Calculated properties

Compound	System	Method	Remark	Result
O₃ adsorption on Ge(100)-2×1 with a single H on each atom of every dimer	molecularly adsorbed at 0.78 per nm²	r2SCAN+rVV10	at best metastable, as a reacted form is lower in r2SCAN+rVV10; a bond of the surface opens	slab deformation energy 1.59 eV; adsorbate contribution to the deformation energy 1.84 eV; E_int between the deformed adsorbate and surface -5.52 eV; nonlocal correlation contribution to the adsorption energy (dispersion) -0.16 eV; ΔZPE of adsorption 0.03 eV; ω_max of the adsorbate (harmonic) 904 cm⁻¹
HfCp(NMe2)3 adsorbed on bare bixbyite In2O3(111)	molecularly adsorbed at 0.56 per nm²	r2SCAN+rVV10	-	slab deformation energy 0.55 eV; adsorbate contribution to the deformation energy 1.94 eV; E_int between the deformed adsorbate and surface -5.19 eV; nonlocal correlation contribution to the adsorption energy (dispersion) -1.12 eV